La2OS2 (Pnma), (010) surface, 4.1 Å film | PBE+D3(BJ) | VBM depth below vacuum: 5.1 eV
Pt2Mo-type VNi2 (Immm), (010) surface, 8.8 Å film | optB86b-vdW | near-Fermi-level density of states (DOS, window half-width ≈ 0.2 eV): 1.270 states/eV per atom
rocksalt rubidium chloride, (001) slab, 9.8 Å thick film | GGA-PBE | VBM depth below vacuum: 6.0 eV
antiferrodistortive STO, Sc_Ti center, 1 out of 8 | WC | ΔE_sub: 1.7 eV